Simulation summary

| formula | symmetry | case | method | result |
|---|---|---|---|---|
| monoclinic SSeW | Cm | -2% biaxial strain in the (001) plane | GFN1-xTB (tight binding) | atomic volume 17.2 Å^3/atom |
| strontiofluorite (F2Sr) | - | at 4 GPa | HSE06 hybrid DFT | calculated Eg (direct) 9.236 eV |